crystal  case  method  remark  binding energy Eb of the oxygen 1s level with respect to the vacuum level of the surface without adsorbates (calibrated to one measured line) [eV]  O 1s binding energy shift relative to the substrate peak [eV]
am-SiO₂ with a surface F concentration of 4.1 at./nm²  surface O atom (bonded to 2 Si, and to Al of the adsorbate; 0.9 Å below the adsorbate-free surface's top heavy atom) beside reacted AlMe2Cl (split into CH3AlCl (on O) and CH3 (on Si)), at a coverage of 0.69/nm²  PBEsol ΔSCF on r2SCAN+rVV10 geometries  its lab check passed, but had no case like this; one small patch, and a learned potential made the glass; the surface is metastable, as it has a lower form; other products may be lower  539.90  1.13